Computed values

According to r2SCAN, Li migration by the vacancy mechanism in Nb (Im-3m) (on Nb's site, paired with a vacancy of Nb) (remark: not checked against measurements) has a migration barrier in all three dimensions of 0.61 eV, a peak energy of the highest impurity–vacancy exchange step, measured from the most strongly bound impurity–vacancy pair of 0.30 eV and a solute–vacancy binding energy (positive = attractive) of 0.21 eV.
At the PBEsol level, diffusion of the interstitial F along the Σ11 (113)[1-10] symmetric tilt grain boundary in fluorite CoSi2 (remark: not checked against measurements; some host atoms leave their sites in the lowest form) shows a [33-2] migration barrier of 3.25 eV.
According to PBEsol on r²SCAN geometries, Os diffusion via vacancies in hexagonal niobium disilicide (NbSi2) (P6_222, No. 180) (replacing niobium, with a niobium-site vacancy as its partner) (remark: not checked against measurements; an upper bound; activation energies built on it missed their lab check) has a migration barrier Em (∥ [001]) of 5.25 eV, an upper bound on the barrier to 3D long-range migration, Em of 5.55 eV and a peak energy of the highest impurity–vacancy exchange step, measured from the most strongly bound impurity–vacancy pair of 4.73 eV.
According to r2SCAN, Al diffusion via vacancies in orthorhombic titanium monosilicide (TiSi) (Pnma, No. 62) (Si-site substitution plus Si vacancy, b < c < a cell convention) (remark: not checked against measurements; activation energies built on it missed their lab check) has a migration barrier Em (∥ [100]) of 3.07 eV, an upper bound on the barrier to 3D long-range migration, Em of 3.15 eV and a peak energy of the highest impurity–vacancy exchange step, measured from the most strongly bound impurity–vacancy pair of 3.07 eV.